Computed values

compound & space group & case & functional & result \\
\hline
Sc2 Se3 & - & freestanding sheet & HSE06 & calculated widest gap near the Fermi level 2.345 eV; calculated gap between filled and empty levels 2.345 eV \\
ZrZnGa2 & P4/mmm & - & vdW-DF2 & density of states within about 0.4 eV of the Fermi level 0.291 states/eV per atom \\
Cl6 Cs2 Mn1 Tl1 & Fm$\bar{3}$m & (110) face, 7.5 Å thick film & r2SCAN+rVV10 & ionization potential 6.0 eV \\
Cu3Al4 & R3m & (11-20) surface, 6.8 Å film & r²SCAN & mean distance to the nearest neighbour 2.526 Å; distance between the film's outermost nuclei 5.630 Å; shortest distance between two atoms 2.432 Å \\
Al1 As3 Ga5 P3 & P3m1 & neutral Vac$_{\mathrm{As}}$ defect (site 1 of 3), supercell of 36 atoms & EV93 & largest spin moment on one atom 0.127 μB \\
Co2 Ni1 & I4$_{1}$/amd & - & HSE06 & net moment 1.5 μB per atom \\
As2 B4 P1 Sb1 & Cm & neutral Vac$_{\mathrm{B}}$ defect (next to 1 As, 2 P and 1 Sb), 48-atom supercell, elemental reference states & r²SCAN & defect formation energy 2.4 eV \\
C54 TiSi2 & Fddd & Bi substituting for Ti, 1 in 12 & r²SCAN & substitution energy 6.3 eV \\
Al4 Co3 Rh1 & P4/mmm & Ni$_{\mathrm{Rh}}$ defect, 1/4 substitution & LDA & density of states within about 0.4 eV of the Fermi level 0.505 states/eV per atom; net spin moment of the cell 0.001 μB; largest spin moment on one atom 0.000 μB \\
Ag4 Sc5 Zn1 & P4/mmm & (101) face, 9.9 Å thick film & r2SCAN+D3(BJ)-ATM & work function 3.5 eV \\
Cu1 Hf1 Si2 & P4/nmm & (100) face, 9.1 Å thick film & PET-OMAD-S (machine-learned potential) & surface energy 2.1 J/m² \\
Na1 P1 Rb2 & P6$_{3}$/mmc & (10$\bar{1}$0) face, 9.1 Å thick film & BLYP & surface energy 0.3 J/m² \\
Pt4 Rh3 Ru2 & C2/m & (100) face, 21.8 Å thick film & r²SCAN & density of states within about 0.2 eV of the Fermi level 1.324 states/eV per atom \\
Au1 Hf4 N2 Sn1 & P$\bar{6}$m2 & (11$\bar{2}$0) face, 4.8 Å thick film & r²SCAN & surface energy 1.7 J/m² \\
Mg5La6Ag & Cmmm & neutral Ag-on-La antisite (14-fold site), 36-atom cell & HSE06 & density of states within about 0.4 eV of the Fermi level 0.853 states/eV per atom \\
Be12 Ti1 & C2/m & neutral Vac$_{\mathrm{Be}}$ defect (12-fold site), supercell of 26 atoms & r²SCAN & density of states within about 0.4 eV of the Fermi level 0.210 states/eV per atom \\